Simulation summary

Q: What does r2SCAN+rVV10 with HSE06 band edges give for a film of bcc Na(100) on rhombohedral KNdTe₂(10-14) (remark: this method failed a lab check: a barrier's change between two metals on one substrate; 4f levels left out)?
A: The Schottky barrier Φn is 0.109 eV and the Schottky barrier Φp is 1.48 eV.

Q: What does r2SCAN+rVV10 with HSE06 band edges give for a film of β-Mo₂N(001) on cubic InP(100) (remark: this method failed a lab check: a barrier's change between two metals on one substrate)?
A: The Schottky barrier Φn is 0.521 eV and the Schottky barrier Φp is 0.861 eV.

Task: estimate the r2SCAN+rVV10 with HSE06 band edges result for monolayer MoSSe (S side down)/In(001) (remark: this method failed a lab check: a barrier's change between two contacts, against spectra).
Answer: Schottky barrier Φn 0.267 eV and Schottky barrier Φp 1.68 eV

Task: estimate the r2SCAN+rVV10 with HSE06 band edges result for a film of tetragonal Mo₅Si₃(100) on rhombohedral NiTiO₃(10-11) (remark: this method failed a lab check: a barrier's change between two metals on one substrate).
Answer: Schottky barrier Φn 0.739 eV and Schottky barrier Φp 3.43 eV

Q: What does r2SCAN with HSE06 band edges give for the Zn–InAlAs₂(001) interface (remark: this method failed a lab check: a barrier's change between two contacts on one III–V crystal; this method failed a lab check: a barrier's change between two nitrides or other such compounds on Si or Ge)?
A: The Schottky barrier Φn is 0.550 eV and the Schottky barrier Φp is 0.810 eV.

Q: What does r2SCAN with HSE06 band edges give for the Ca–Si(110) interface?
A: The Schottky barrier Φn is 0.568 eV and the Schottky barrier Φp is 0.551 eV.
When Ca on Si is measured, the Schottky barrier for electrons is 0.4 eV (300 K, n-type; average where reported values spread).

Task: estimate the r2SCAN+rVV10 with HSE06 band edges result for Pa-3 CuS2(110) on F-43m NdPdBi(110) (remark: this method failed a lab check: a barrier's change between two metals on one substrate; 4f levels left out).
Answer: Schottky barrier Φn 0.439 eV and Schottky barrier Φp -0.225 eV

Q: What does r2SCAN+rVV10 with HSE06 band edges give for a film of fcc Ag(110) on orthorhombic La₂TiO₅(100) (remark: this method failed a lab check: a barrier's change between two metals on one substrate)?
A: The Schottky barrier Φn is 1.65 eV and the Schottky barrier Φp is 3.44 eV.

Task: estimate the r2SCAN+rVV10 with HSE06 band edges result for Fm-3m YSe(100) on P63/mmc Al5C3N(0001) (remark: this method failed a lab check: a barrier's change between two metals on one substrate).
Answer: Schottky barrier Φn 0.222 eV and Schottky barrier Φp 2.08 eV

Task: estimate the r2SCAN with HSE06 band edges result for Dy on GaAs(001) (remark: this method failed a lab check: a barrier's change between two contacts on one III–V crystal; this method failed a lab check: a barrier's change between two nitrides or other such compounds on Si or Ge; 4f levels left out).
Answer: Schottky barrier Φn 0.283 eV and Schottky barrier Φp 0.943 eV
In the lab, Dy on GaAs shows a Schottky barrier for electrons of 0.85 eV (single crystal, (100) face, n-type, I-V).

Task: estimate the r2SCAN+rVV10 with HSE06 band edges result for a film of hexagonal C(0001) on olivine-type BeAl₂O₄(010) (remark: this method failed a lab check: a barrier's change between two metals on one substrate).
Answer: Schottky barrier Φn 4.44 eV and Schottky barrier Φp 3.97 eV

Q: What does r2SCAN+rVV10 with HSE06 band edges give for monolayer PtS2 on IrTe2 (remark: this method failed a lab check: a barrier's change between two contacts, against spectra)?
A: The Schottky barrier Φn is 0.868 eV and the Schottky barrier Φp is 1.78 eV.